[r²SCAN+rVV10] amorphous SiO2 with 4.1×10¹⁴ OH/cm², reaction O-H* + HfCl4 → O-HfCl3* + HCl at a full inhibitor layer of 1,2,4-triazole (bound by triazole + OH* → C2H2N3* + H2O; 3.4 per nm²), 1.45 nm² surface unit cell (remark: not checked against measurements; one patch of a glass that a learned potential made; the slab has a lower form): energy of the transition state with respect to the separated reactants = 0.84 eV, Ea from the adsorbed state = 2.42 eV, ΔETS, inhibited minus uninhibited surface, each at its best site = 1.57 eV, ΔE, separated reactants → adsorbed products = 0.42 eV, overall energy change of reaction from isolated reactants to isolated products = 0.40 eV